Computed values

We ran r2SCAN + a Boltzmann size-effect model on L12 ZrAl3 (Pm-3m, #221) ((111) single crystal, transport along [10-1], fully diffuse surface scattering (p = 0)) (remark: not checked against measurements; its bulk resistivity comes from a calculation that missed its lab check) and found that its ρ_film (5 nm, 295 K) is 18.2 μΩ cm, its ρ_film (10 nm, 295 K) is 14.1 μΩ cm and its ρ_film (20 nm, 295 K) is 11.9 μΩ cm.
We ran r2SCAN+rVV10//rev-vdW-DF2 on the H-transfer step from adsorbed CH2CHCCH2 to the Ru(10-15) surface, CH2CHCCH2* → CH2CCHCH* + H* (remark: not checked against measurements) and found that its ΔE of reaction with adsorbates at infinite separation is -0.41 eV.
We ran r²SCAN on the Σ25 (534)[11-2] symmetric tilt grain boundary in bcc Ta (remark: not checked against measurements) and found that its ideal work of separation referenced to relaxed pristine surfaces is 4.56 J/m^2 and its bulk W_sep on the GB planes is 5.84 J/m^2.
We ran GGA-PBEsol on Cr at the Cu(111)/α-Al2O3(0001) coincidence interface with O-terminated α-Al2O3 (1 solute per 0.72 nm², 13:4 surface unit cell match, twist angle 13.9°, Al2O3 strain -4.2% and -4.2%) (remark: the same calculation in r2SCAN missed its lab check; an idealized interface, with no sites tried inside the Al2O3; a lower, rearranged form isn't counted; the conductor would break within itself first; the fracture surfaces are metastable; the bare oxygen-rich face may have a lower form) and found that its effect of solute on work of separation, per solute atom, Rice-Wang (positive = cohesion-enhancing, negative = embrittling), Cu-side fracture surface carrying the solute is 3.28 eV.
We ran LAK with a full core hole on r2SCAN geometries on an O atom (neighbours Ga at 1.80 Å (which has 4 O), Zn at 1.93 Å (5 O), In at 2.10 Å (6 O)) in melt-quenched amorphous InGaZnO4 (quench rate 270 K/ps) (non-defective cell, melt-quench realization 2, spectrum broadened by 1 eV, photon energies calibrated using the experimental ZnO peak) (remark: such values missed their lab check; a learned potential made the glass) and found that its oxygen K-edge photoabsorption onset (defined by σ reaching 0.25 Mb) is 531.92 eV, its O K-edge XAS centroid (528–548 eV) is 538.63 eV, its photon energy of the 1st of 2 absorption maxima at the oxygen K edge is 536.0 eV and its O K-edge absorption peak energy (2nd of 2 peaks) is 542.1 eV.
We ran detailed balance with unit sticking on optB88-vdW//rev-vdW-DF2 on a MoCl3 surface species on tetragonal MoSi2(110) with Mo and Si in the outermost layer (remark: the same calculation in rev-vdW-DF2 missed its lab check on binding energies) and found that its desorption rate constant at 200 °C, log10(k/s⁻¹) is -31.3, its desorption rate constant at 300 °C, log10(k/s⁻¹) is -22.8 and its desorption rate constant at 400 °C, log10(k/s⁻¹) is -16.8.
When the point defect Ba_Cu in cubic Cu2O (Pn-3m, #224) is calculated with r2SCAN with HSE06 band edges + a hydrogenic model with r2SCAN's band mass (remark: spin-orbit coupling matters here, and is left out; this method missed its lab check), the ε(0/+) − E_v is 1.88 eV and the E_c − ε(0/+) is 0.15 eV.
When an O atom (in MoO2; bonded to Mo) of the adsorbed product of the step MoO2Cl* → MoO2* + Cl* (earlier: MoO2Cl2 dissociates at its bond to Cl) on bare anatase TiO2(101) (coverage 0.86 per nm²) is calculated with r2SCAN ΔSCF on r2SCAN+rVV10 geometries (remark: not checked against measurements; the product may have lower forms), the O 1s core-level shift with respect to Mo-bound O in gaseous MoO2Cl2 is -2.35 eV, the O 1s initial-state shift vs. Mo-bound O in MoO2Cl2(g) is -0.78 eV and the final-state relaxation contribution to the O 1s chemical shift from oxygen bonded to molybdenum in the free MoO2Cl2 molecule is -1.57 eV.
When Chevrel phase Mo6LuS8 (r²SCAN geometry) is calculated with LAK + Boltzmann transport with a constant relaxation time (remark: the same calculation in r2SCAN missed its lab check on Hall coefficients for a constant mean free path; so anisotropic that a polycrystal's value can lie far from the mean), the weak-field ordinary Hall coefficient at 295 K with the magnetic field along the a axis is 14.1 ×10⁻¹⁰ m³/C, the 295 K low-field ordinary Hall coefficient (B along c, electrons negative, holes positive) is 48.7 ×10⁻¹⁰ m³/C and the direction-averaged ordinary low-field Hall coefficient R_H at 295 K (negative for electrons) is 25.6 ×10⁻¹⁰ m³/C.
We ran r2SCAN+rVV10 on Hf(NEtMe)4 adsorbed on amorphous SiO2 with 4.1 Si-CH3 per nm² (coverage 0.69 per nm², intact) (remark: one small patch, and a learned potential made the glass) and found that its d_min(Hf_ads···H_surf), nonbonded is 3.41 Å and its largest Δd(Hf-N) on adsorption is 0.010 Å.
When the gas-phase dissociative electron attachment e⁻ + IrMe3 → IrMe2 + CH3⁻ is calculated with PBE0-D3(BJ)//ωB97X-D3(BJ) (remark: not checked against measurements), the thermochemical threshold E_th(0 K) is 2.73 eV.
We ran rev-vdW-DF2 on cleavage of the Al–N(CH3)2 bond in adsorbed Al(N(CH3)2)(C2H5), yielding Al(C2H5)* + N(CH3)2*, on Al/Sc-terminated Al3Sc(111) (remark: this method missed its lab check; the saddle has no imaginary mode on a rigid slab) and found that its activation energy from the adsorbed reactant is 0.72 eV.